Calculated properties

Formula  Space group  System  Functional  Remark  Result
WC  P-6m2  free-standing 0.51 nm thick (10-10) film, 4 atomic layers, unlike faces with the top one C-terminated  DFT (r2SCAN)  magnetic here, unlike the bulk, perhaps spuriously; functionals differ widely on its moments  Fermi-level DOS per atom 0.588 states/(eV atom)
the reaction HCOOH* → HCO* + OH* on Rh(111) precovered with 6.0 CO per nm²  -  1.01 nm² cell  rev-vdW-DF2  this method missed its lab check on clean surfaces' barriers; the barrier may be too high, as the path starts above the reactants' lowest state; the clean surface's value is doubtful  transition-state destabilization relative to the clean surface, both energies referenced to the gas (positive = less stable) 0.00 eV
wurtzite AlN with Zn on 4.17% of the cation sites and Zr on 4.17% of the cation sites  -  stress-free, one quasi-random Al44Zn2Zr2N48 cell  DFT (PBEsol)  not checked against measurements  unit-cell dimension a 3.141 angstrom; lattice constant c 5.004 angstrom
Gd–Si co-doped polar o-phase ZrO$_2$ (Pca2_1) with Gd on 12.5% and Si on 6.25% of cation sites, compensated by vacancies on 3.12% of O sites  -  0 GPa, Zr$_{26}$Gd$_4$Si$_2$O$_{62}$ quasirandom supercell, single configuration, single domain, 1-axis on the long axis, 3-axis on the polarization vector as defined from cubic fluorite  DFT (PBEsol)  not checked against measurements; the polar phase is strongly distorted; functionals disagree widely  piezoelectric coefficient e$_{33}$ -0.50 C m⁻²
wurtzite GaN  No. 186  point defect Ti$_{Ga}$  DD-RSH-CAM  this method missed its lab check on levels  ZPL energy for hole capture by the 0 charge state 3.26 eV; Franck–Condon shift for hole capture at charge 0 0.72 eV; average phonon energy for hole capture in charge state 0 82 meV; lower-bound estimate of the Huang–Rhys parameter S for hole trapping in charge state 0 8.8; classical activation barrier to radiationless hole capture at a centre of charge 0 2.21 eV; luminescence band maximum for radiative capture of a hole by the defect with charge 0 2.53 eV
amorphous InGaZnO4  -  O atom (bonded to 1 Ga and 2 Zn; 2.49 Å from the defect) at an O vacancy holding one H (charge +1; as H on metal; the missing O was bonded to 2 Ga and 2 Zn; nearest metals Zn at 1.7 Å, Ga at 1.7 Å, Ga at 2.3 Å, Zn at 2.6 Å and Zn at 3.6 Å)  DFT (r2SCAN)  not checked against measurements; a learned potential made the glass; without the cell's charged background, about 0.2 eV higher per unit of positive charge; with the core hole its sign may differ  initial-state ΔBE(O 1s) vs. the O mean in the defect-free film 0.12 eV; O 1s BE shift (initial state only, same atom, defective minus pristine) -0.26 eV
TiCl4 adsorbed on bare zinc-blende ZnS(110)  -  molecularly adsorbed at 0.82 per nm²  HSE06-D3//r2SCAN+rVV10  the same calculation in r2SCAN+rVV10 missed its lab check  ΔE$_{ads}$ (negative means binding) -1.07 eV
reaction Mo((CH3)3CN)2(N(CH3)2)* → Mo((CH3)3CN)(N(CH3)2)* + (CH3)3CN* on Mo(321)  -  -  harmonic transition-state theory on rev-vdW-DF2  this method missed its lab check on barriers  base-10 logarithm of the forward reaction rate constant in s⁻¹ at 200 °C 8.1; base-10 logarithm of the forward reaction rate constant in s⁻¹ at 300 °C 8.9; base-10 logarithm of the forward reaction rate constant in s⁻¹ at 400 °C 9.4
alpha-Al$_2$O$_3$  -  C$_{O}$–H$_{i}$ pair, charge 0, spin 1/2, about C1 symmetry, nucleus: Al with 5 O at 1.84 to 2.03 Å, 1 C at 1.97 Å and 1 H at 2.11 Å, 1.97 Å from the atom with the most spin  hybrid DFT (HSE06)  -  ²⁷Al quadrupolar coupling constant -8.66 MHz; EFG asymmetry parameter η 0.23; atomic spin population (Voronoi partitioning) 0.034 electrons; integrated s spin density inside the atomic PAW sphere 0.005 electrons; p-projected spin magnetization within the atom's PAW sphere 0.012 electrons; d-orbital spin population in the atom's PAW sphere 0.008 electrons
amorphous SiO2 with 4.1 OH per nm²  -  C atom (in a molecule with no bond to the surface; bonded to 2 F and C; one of 2 alike) of intact adsorbed hexafluorobutadiene, coverage 0.69 per nm²  r2SCAN+rVV10  one small patch, and a learned potential made the glass; the surface is metastable, as it has a lower form  shortest C-F bond distance 1.30 angstrom; maximum C–F bond length 1.31 angstrom; bond distance R(C–C) 1.33 angstrom; height above the topmost non-hydrogen atom of the adsorbate-free surface -1.3 angstrom
one Hf atom on free-standing monolayer 1H-MoSe2 with one Mo vacancy  -  where it lands  r2SCAN+rVV10  -  Bader partial charge of hafnium 1.73 e; μ_Hf (Hirshfeld) 0.10 Bohr magnetons; net spin moment 2 Bohr magnetons; shortest Hf-Se distance 2.41 angstrom
a-In-Zn-O (cation ratio In:Zn = 1:1)  -  Zn atom (bonded to 4 O; 3.19 Å from the defect) at interstitial H (charge +1; as a hydroxyl; nearest metals Zn at 2.3 Å, Zn at 2.5 Å, In at 2.6 Å, Zn at 2.9 Å and In at 2.9 Å)  LAK on r2SCAN geometries  such values missed their lab check; a learned potential made the glass  electric quadrupole interaction constant C_Q(⁶⁷Zn) 13.7 MHz
bare monoclinic HfO2(-111)  -  surface Hf atom (bonded to 6 O, and to C of the adsorbate; 0.8 Å below the adsorbate-free surface's top heavy atom) beside intact adsorbed InMe3, coverage 0.76 per nm²  r2SCAN ΔSCF on r2SCAN+rVV10 geometries  its lab check passed, but had no case like this; less sure for a transition metal in a compound  ΔBE(Hf 4f7/2) vs. the substrate peak 0.05 eV; Hf 4f7/2 initial-state shift vs. the substrate line 0.05 eV; screening component of the substrate-referenced hafnium 4f7/2 binding-energy shift 0.00 eV
the reaction PH2* → PH* + H* on Si-terminated MnP-type RhSi(011) (axes b < a < c)  -  -  harmonic transition-state theory on optB88-vdW//rev-vdW-DF2  the same calculation in rev-vdW-DF2 missed its lab check on barriers  base-10 logarithm of the forward reaction rate constant in s⁻¹ at 200 °C 8.5; base-10 logarithm of the forward reaction rate constant in s⁻¹ at 300 °C 9.3; base-10 logarithm of the forward reaction rate constant in s⁻¹ at 400 °C 9.9; log₁₀(k_−1/s⁻¹), reverse step, per site with θ = 1 for each reacting adsorbate, T = 300 °C 7.3
gas-phase electron-impact dissociative ionization CHFCl$_2$ + e⁻ → F⁺ + CHCl$_2$ + 2e⁻  -  -  ωB97M-V//ωB97X-D3(BJ)  -  thermochemical threshold at 0 K 22.08 eV
Cl at the coincidence interface of Mo(110) with Si-terminated 3C-SiC(111)  -  one solute atom per 0.84 nm², matched at 6:5 surface cells, rotated by 19.5°, SiC strained by 2.3% and 0.2%  RPBE  the same calculation in r2SCAN missed its lab check; an idealized interface, with no sites tried inside the SiC  ΔW$_{sep}$ per solute atom (Rice-Wang), solute on the Mo fracture surface, negative for embrittlement -3.89 eV